Simulation summary

r2SCAN gives AlCCrTi in P$\bar{3}$m1, No. 164 (P3m1 ordered phase, 17% dissimilar pairs) (remark: doubtful: it includes the strain energy of another functional's geometry) a total energy with respect to the P63mc-ordered phase of 29.12 meV atom⁻¹.
MS2 gives WAsBr in P-6m2 (remark: doubtful: it includes the strain energy of another functional's geometry) a total energy with respect to the P63mc-ordered phase of 159.9 meV atom⁻¹.